Task: estimate the MACE-MPA-0 (machine-learned potential) result for BaAl2ZrO6 in R32.
Answer: wavenumber of the lowest-lying optical phonon at the Brillouin zone centre (negative if imaginary) -249.5 1/cm

Q: What does vdW-DF-cx give for NaYIr$_{5}$Cu$_{5}$ in Cmm2, no. 35?
A: The near-Fermi-level density of states (DOS, window half-width ≈ 0.4 eV) is 0.679 states/eV per atom.

Task: estimate the GGA-PBE result for ordered Si$_{0.5}$Ge$_{0.25}$Sn$_{0.25}$ in P3m1, no. 156 (+1.5% biaxial strain in the (0001) plane).
Answer: calculated energy band gap 0.0 eV

Q: What does r²SCAN give for L12 PdCu3 in Pm-3m?
A: The near-Fermi-level density of states (DOS, window half-width ≈ 0.2 eV) is 0.335 states/eV per atom.

Q: What does GGA-PBEsol give for MnFe$_{2}$PtB$_{2}$ in Cmm2, no. 35?
A: The calculated energy band gap is 0.0 eV.

Q: What does GGA-PBE give for Ti$_{3}$GeO$_{8}$ in Cmmm, no. 65?
A: The direction-averaged hole mass m$_{h}$ (harmonic mean) is 2.143 m0.

Q: What does GGA-PBE give for Cd$_{2}$ZnSeTe$_{2}$ in P3m1, no. 156?
A: The Debye temperature (elastic) is 172.5 K.

Q: What does GGA-PBEsol give for NbFeCo$_{3}$Cu$_{3}$ in P-4m2, no. 115 (-1.2% uniaxial strain along [001])?
A: The V/N is 11 Å³ per atom.

Q: What does PBE+U give for NiAl$_{3}$O$_{6}$ in Pc, no. 7?
A: The calculated E$_{g}$ sampled on the k-grid (possibly larger than the full-zone gap, set to 0 when less than 0.1 eV) is 0.00 eV.

Q: What does GGA-PBEsol give for ordered AgIn$_{0.5}$Ga$_{0.5}$S$_{2}$ in I-4, no. 82?
A: The calculated energy band gap is 0.5 eV.

Task: estimate the SevenNet-l3i5 (machine-learned potential) result for VNbN$_{2}$ in P4/mmm, no. 123.
Answer: V/N 10 Å³ per atom

Task: estimate the r2SCAN+rVV10 result for SiSSe in P3m1, no. 156.
Answer: calculated direct band gap 1.772 eV